r2SCAN meta-GGA gives La2Cu3Ga5 [P-4m2] a field gradient Vzz (La) of -4.27 ×10²¹ V/m², a field gradient's asymmetry (La) of 0.94, a quadrupole coupling size (La) of 21.3 MHz and a highest NQR line (La) of 4.12 MHz.

r2SCAN+U+rVV10 gives Na2InVCl6 [P1, No. 1] a field gradient Vzz (In) of 1.74 ×10²¹ V/m², a field gradient's asymmetry (In) of 0.13, a quadrupole coupling size (In) of 32.5 MHz, a highest NQR line (In) of 5.41 MHz, a field gradient Vzz (V) of 6.96 ×10²¹ V/m² and a field gradient's asymmetry (V) of 0.39.

r2SCAN+U predicts that CuSO4 [P-1, No. 2] has a field gradient Vzz (S) of -0.66 ×10²¹ V/m², a field gradient's asymmetry (S) of 0.56, a quadrupole coupling size (S) of 1.11 MHz and a highest NQR line (S) of 0.583 MHz.

r2SCAN+rVV10 gives AgNbO(SeO3)2 [Cmcm, No. 63] a field gradient Vzz (Se) of -38.5 ×10²¹ V/m² and a field gradient's asymmetry (Se) of 0.38.

r2SCAN meta-GGA gives Nb3Mo3Si2 [R32, No. 155] a field gradient Vzz (Nb) of 6.95 ×10²¹ V/m², a field gradient's asymmetry (Nb) of 0.04, a quadrupole coupling size (Nb) of 53.8 MHz, a highest NQR line (Nb) of 8.97 MHz, a field gradient Vzz (Mo) of 10.5 ×10²¹ V/m² and a field gradient's asymmetry (Mo) of 0.02.

r2SCAN meta-GGA gives Ti5O [C2/c] a field gradient Vzz (O) of -0.33 ×10²¹ V/m², a field gradient's asymmetry (O) of 0.94, a quadrupole coupling size (O) of 0.205 MHz and a highest NQR line (O) of 0.055 MHz.

r2SCAN+U predicts that Cs3NaPu2Cl9 [P-3m1] has a field gradient Vzz (Na) of -0.07 ×10²¹ V/m², a field gradient's asymmetry (Na) of 0.69, a quadrupole coupling size (Na) of 0.179 MHz and a highest NQR line (Na) of 0.096 MHz.

r2SCAN+rVV10 gives BaMg2As2 [Fddd, No. 70] a field gradient Vzz (Ba) of 8.57 ×10²¹ V/m², a field gradient's asymmetry (Ba) of 0.85, a quadrupole coupling size (Ba) of 48.9 MHz, a highest NQR line (Ba) of 27.2 MHz, a field gradient Vzz (Mg) of -0.56 ×10²¹ V/m² and a field gradient's asymmetry (Mg) of 0.65.

r2SCAN meta-GGA gives RbInZrF6 [P-31c, No. 163] a field gradient Vzz (F) of 2.55 ×10²¹ V/m² and a field gradient's asymmetry (F) of 0.73.

r2SCAN+rVV10 gives PbIBr [Pnma, No. 62] a field gradient Vzz (Pb) of 6.25 ×10²¹ V/m², a field gradient's asymmetry (Pb) of 0.05, a field gradient Vzz (I) of -25.5 ×10²¹ V/m², a field gradient's asymmetry (I) of 0.08, a quadrupole coupling size (I) of 424 MHz and a highest NQR line (I) of 127 MHz.

r2SCAN meta-GGA predicts that ordered SrIn0.25Al0.75 [Pmm2, No. 25] has a field gradient Vzz (In) of -6.30 ×10²¹ V/m², a field gradient's asymmetry (In) of 0.98, a quadrupole coupling size (In) of 118 MHz and a highest NQR line (In) of 18.0 MHz.

r2SCAN meta-GGA gives CaLaMg2Co [P4/mmm, No. 123] a field gradient Vzz (Co) of 4.90 ×10²¹ V/m², a field gradient's asymmetry (Co) of 0.00, a quadrupole coupling size (Co) of 49.7 MHz and a highest NQR line (Co) of 10.7 MHz.

r2SCAN meta-GGA predicts that Sr2AgGa4Al3 [P-4m2, No. 115] has a field gradient Vzz (Sr) of 1.78 ×10²¹ V/m², a field gradient's asymmetry (Sr) of 0.84, a quadrupole coupling size (Sr) of 13.2 MHz, a highest NQR line (Sr) of 2.06 MHz, a field gradient Vzz (Ag) of -2.41 ×10²¹ V/m² and a field gradient's asymmetry (Ag) of 0.00.

r2SCAN meta-GGA predicts that Mg3NiIn [C2/m, No. 12] has a field gradient Vzz (Ni) of 2.39 ×10²¹ V/m², a field gradient's asymmetry (Ni) of 0.40, a quadrupole coupling size (Ni) of 9.37 MHz, a highest NQR line (Ni) of 4.81 MHz, a field gradient Vzz (In) of 19.9 ×10²¹ V/m² and a field gradient's asymmetry (In) of 0.34.

r2SCAN meta-GGA gives Ti2MnPtC [P4/mmm, No. 123] a field gradient Vzz (Ti) of -10.2 ×10²¹ V/m², a field gradient's asymmetry (Ti) of 0.24, a quadrupole coupling size (Ti) of 61.0 MHz, a highest NQR line (Ti) of 13.0 MHz, a field gradient Vzz (Mn) of -9.13 ×10²¹ V/m² and a field gradient's asymmetry (Mn) of 0.00.

r2SCAN meta-GGA gives SrEu2UO6 [P2_1/c, No. 14] a field gradient Vzz (Sr) of -7.54 ×10²¹ V/m², a field gradient's asymmetry (Sr) of 0.84, a quadrupole coupling size (Sr) of 55.6 MHz and a highest NQR line (Sr) of 8.72 MHz.